Calculated properties

crystal  system  theory  remark  E_int at R = 0.25 Å [eV]  E_int at R = 0.3 Å [eV]  E_int at R = 0.35 Å [eV]  E_int at R = 0.4 Å [eV]  E_int at R = 0.45 Å [eV]  E_int at R = 0.5 Å [eV]
isolated neutral Fe–Se atom pair  pair energy minus the sum of the isolated-atom energies, lowest state found  scalar-relativistic PBE0  not checked against measurements  9195.5  6021.1  4096.7  2769.7  1935.6  1400.1